Computed values

## Ag₃Br₆Lu [R3̄m, #166]
r2SCAN+rVV10 results
magnetization M: 0.00 μ_B/atom

## HoCoFeCl7 [P-1]
r2SCAN+U+rVV10 results
E_f: -1.71 eV atom⁻¹